Simulation summary

[r²SCAN] CuGa2Si2N5 in C2: net magnetization = 0.00 Bohr magnetons per atom
[r²SCAN] HfV3Al12 in P42/mnm: E_f = -0.34 eV per atom
[r²SCAN] GaCu3O6 in C2/m: net magnetization = 0.00 Bohr magnetons per atom
[r²SCANh] Sr9Ga20O34Cl10 in P-3: E_f = -2.36 eV per atom